DFT results

isolated neutral H–Ti atom pair, lowest state found, E_int/Vnn, with Vnn the nuclear repulsion energy by scalar-relativistic r2SCAN (remark: not checked against measurements; r2SCAN's free Ti atom has a configuration that isn't the lowest in CCSD(T)) → screening function (1.4 Å apart) -0.00757
isolated neutral F–Cd atom pair, lowest state found, E_int/Vnn, with Vnn the nuclear repulsion energy by scalar-relativistic r2SCAN (remark: not checked against measurements) → screening function (0.2 Å apart) 0.259, screening function (0.25 Å apart) 0.200, screening function (0.3 Å apart) 0.157, screening function (0.35 Å apart) 0.126, screening function (0.4 Å apart) 0.104, screening function (0.45 Å apart) 0.0854
isolated neutral Sc–Pb atom pair, lowest state found, E_int/Vnn, with Vnn the nuclear repulsion energy by scalar-relativistic r2SCAN (remark: not checked against measurements) → screening function (0.3 Å apart) 0.118, screening function (0.35 Å apart) 0.0922, screening function (0.4 Å apart) 0.0725, screening function (0.45 Å apart) 0.0577, screening function (0.5 Å apart) 0.0468, screening function (0.6 Å apart) 0.0317
isolated neutral Al–Sc atom pair, lowest state found, E_int/Vnn, with Vnn the nuclear repulsion energy by scalar-relativistic r2SCAN (remark: not checked against measurements) → screening function (1 Å apart) 0.0189, screening function (1.1 Å apart) 0.0137, screening function (1.2 Å apart) 0.00962, screening function (1.3 Å apart) 0.00677, screening function (1.4 Å apart) 0.00480, screening function (1.5 Å apart) 0.00343